Calculated properties

crystal; space group; functional; shear elastic modulus [GPa]; tensile modulus [GPa]
Tm4Bi3Te; Cmmm; r2SCAN+rVV10; 41; 102
AgSn4; No. 68; r2SCAN; 8; 24
L12 YbTl3; -; r2SCAN; 16; 42
In3GaO6; No. 206; r2SCAN; 72; 190